Calculated properties

Q: What does DFT-PBEsol give for AlAs₆Ga₂In₃ [P-4m2] (uniaxially strained by +3.6% along [100])?
A: The lattice constant c is 17.34 Å, the density is 5.151 g/cm³, the mean distance to the nearest neighbour is 2.523 Å, the shortest distance from As to its first shell of neighbours is 2.477 Å, the longest distance from As to its first shell of neighbours is 2.639 Å and the mean transverse strain is -0.927 %.

Q: What does DFT (LDA) give for CCrNTi [P4/mmm] (uniaxially strained by -3% along [100]) (remark: not the ground state)?
A: The lattice constant c is 4.062 Å, the density is 6.044 g/cm³, the mean distance to the nearest neighbour is 2.031 Å, the shortest distance from C to its first shell of neighbours is 2.031 Å, the longest distance from C to its first shell of neighbours is 2.064 Å and the mean transverse strain is 0.778 %.